When a neutral Al-site vacancy (V$_\text{Al}$) in AlInAg$_2$Pd$_2$Zr$_2$ [P$\bar{4}$m2] (32-atom host supercell) is calculated with SCAN+rVV10, the D(E) averaged from about 0.4 eV below to about 0.4 eV above E$_F$ is 0.437 states/eV per atom.
We ran r2SCAN+SOC on a neutral K-site vacancy (V$_\text{K}$) (12-fold site) in K-Na-Tl compound K$_8$Na$_3$Tl$_{13}$ [R$\bar{3}$m] (supercell size: 24 atoms, reference: pure elements) (remark: doubtful: it includes the strain energy of another functional's geometry) and found that its energy of formation is 0.76 eV.
When the La-Al compound La$_6$Al$_7$ [R$\bar{3}$m] is calculated with BLYP, the D(E) averaged from about 0.4 eV below to about 0.4 eV above E$_F$ is 0.735 states/eV per atom.
We ran HISS on the V-Mo-Ni compound VMoNi$_8$ [P4/m] and found that its cell volume per atom is 10.8 Å^3/atom.
We ran r2SCAN+SOC on a (110)-oriented surface of V-W compound V$_3$W [Fm$\bar{3}$m] (d$_{slab}$ = 10.6 Å) and found that its work function φ is 4.86 eV.
We ran DFT-LDA on Ga9Al16Pb2P18As9 [Cm] (far pair) and found that its computed widest DOS gap near the Fermi level E$_F$ is 0.671 eV and its computed HOMO-LUMO energy gap ΔE$_{HL}$ is 0.000 eV.
We ran DFT (PBEsol) on a neutral W-on-Be antisite (site 2 of 2) in C14 Be2W [P63/mmc] (36-atom cell, Be-rich) and found that its energy of formation is 4.46 eV.
When a (100)-oriented surface of Sr$_2$CoPtO$_6$ (strontium cobalt platinum oxide) [I4/m] (d$_{slab}$ = 5.2 Å) is calculated with DFT-LDA, the work function φ is 5.31 eV.